Calculated properties

According to RPBE//rev-vdW-DF2, the surface reaction cyclo[CCHCH(O)CHCH](ads) → cyclo[CCHCHCHCH](ads) + O(ads) on Pt(111) has an activation barrier from the adsorbed reactant of 0.95 eV.
According to RPBE//rev-vdW-DF2, the surface reaction CH3CHCHC_ads → CH3CCHC_ads + H_ads on CoSi2(110), Co/Si termination has an activation barrier from the adsorbed reactant of 0.74 eV.
At the RPBE//rev-vdW-DF2 level, the reaction Ru(C2H5)Cp(CO)2* → RuCp(CO)2* + C2H5* on Ru(0001) precovered with 10.1 O per nm² (A = 1.59 nm²) (remark: the reactant is unbound in this method, so this means little; the top lies below the separated reactants or products) shows an activation barrier from the adsorbed reactant of -0.17 eV.
At the RPBE//rev-vdW-DF2 level, HCOOH* → HCO* + OH* on the Mo(110) surface with 2.3 (Cp) nm⁻² preadsorbed (A = 1.75 nm²) shows an activation barrier from the adsorbed reactant of 0.17 eV and a reverse activation barrier from the separately adsorbed products of 1.29 eV.
According to optB88-vdW//rev-vdW-DF2, the reaction Rh(hfac)(CO)2* → Rh(hfac)(CO)* + CO* on Rh(211) precovered with 1.1 hfac per nm² (1.78 nm² cell, hfac: hexafluoroacetylacetonate) (remark: the same calculation in rev-vdW-DF2 missed its lab check on clean surfaces' barriers) has an activation barrier from the adsorbed reactant of 0.12 eV and an energy of the transition state relative to the gas-phase reactant of -3.24 eV.
At the RPBE//rev-vdW-DF2 level, the reaction Ni(tmeda)Cl2* → Ni(tmeda)Cl* + Cl* on Ni/Si-terminated NiSi(010) (axes b < a < c) (tmeda: tetramethylethylenediamine) (remark: may be bound too weakly, as this method favours another spin; the barrier may be too low, as DFT didn't follow the whole path; it probably has a faster way to split; may include a sideways shift of the top layer, which this method favours) shows an activation barrier from the adsorbed reactant of 0.28 eV and an energy of the transition state relative to the gas-phase reactant of -0.82 eV.
According to rev-vdW-DF2, the reaction Cu(Me-amd)* → Cu(CH3NC(CH3)NCH2)* + H* on Al-terminated θ-CuAl2(001) precovered with 21.9 Cu per nm² (1.46 nm² cell, Me-amd: N,N'-dimethylacetamidinate) (remark: this method missed its lab check on clean surfaces' barriers; the surface itself rearranges; the layer rearranges into a lower form than its reference; an adsorbed state may be short-lived; the layer has a lower arrangement that the search missed; counts from the reactant's rearranged layer; the top may be too high, as its layer is in a higher form than the reactant's; the layer is metastable) has an activation barrier from the adsorbed reactant of 1.39 eV.
According to RPBE//rev-vdW-DF2, the reaction AlH(N(CH3)3)* → Al(N(CH3)3)* + H* on Al/Cu-terminated η2-CuAl(001) (axes b < c < a) has an activation barrier from the adsorbed reactant of 0.62 eV.
According to optB88-vdW//rev-vdW-DF2, the reaction HfCpNCl2* → HfNCl2* + (Cp)* on Hf/N-terminated HfN(100) (remark: the same calculation in rev-vdW-DF2 missed its lab check; the saddle is mainly another motion than the bond's breaking) has an activation barrier from the adsorbed reactant of 1.74 eV.
According to rev-vdW-DF2, the surface reaction cyclo[C(CH3)CH(O)CHCCH](ads) → cyclo[C(CH3)CCCHCH(O)](ads) + H(ads) on Ir(100) (remark: this method missed its lab check) has an activation barrier from the adsorbed reactant of 0.48 eV.
At the optB88-vdW//rev-vdW-DF2 level, the surface reaction CH2C(O)CHC(CH2)O_ads → CH2C(O)CHC(CH)O_ads + H_ads on RuAl(110), Al/Ru termination (remark: the same calculation in rev-vdW-DF2 missed its lab check) shows an activation barrier from the adsorbed reactant of 0.35 eV.
At the r2SCAN+rVV10//rev-vdW-DF2 level, the reaction Al(CH3)2* → Al(CH3)* + CH3* on Al/Rh-terminated RhAl(110) precovered with 9.9 Al per nm² (1.01 nm² cell) (remark: the same calculation in rev-vdW-DF2 missed its lab check on clean surfaces' barriers; the saddle is mainly another motion than the bond's breaking) shows an activation barrier from the adsorbed reactant of 0.01 eV, a reverse activation barrier from the separately adsorbed products of 1.07 eV and an energy of the transition state less that on the clean surface, both relative to the gas of 0.09 eV.
According to rev-vdW-DF2, the reaction Ta(CH3O)4(NH2)* → Ta(CH3O)3(NH2)* + CH3O* on N-terminated ε-TaN(10-11) (remark: this method missed its lab check; a bond is so stretched that an adsorbate may be little more than its pieces) has an activation barrier from the adsorbed reactant of 0.06 eV.
At the r2SCAN+rVV10//rev-vdW-DF2 level, the reaction HCN* → CN* + H* on Al-terminated D023-ZrAl3(110) (remark: the same calculation in rev-vdW-DF2 missed its lab check) shows an activation barrier from the adsorbed reactant of 1.15 eV and an energy of the transition state relative to the gas-phase reactant of -0.74 eV.
At the optB88-vdW//rev-vdW-DF2 level, the elementary step CH3CH* → CH3* + CH* over Mo/Si-terminated MoSi2(110) (tetragonal phase) (remark: the same calculation in rev-vdW-DF2 missed its lab check) shows an activation barrier from the adsorbed reactant of 0.89 eV.
At the optB88-vdW//rev-vdW-DF2 level, the elementary step Al(C2H5)2F* + * → Al(C2H5)2* + F* on Ni2Al3(10-11) with Al termination (remark: the same calculation in rev-vdW-DF2 missed its lab check) shows an activation barrier from the adsorbed reactant of 0.62 eV and an energy of the transition state relative to the gas-phase reactant of -1.40 eV.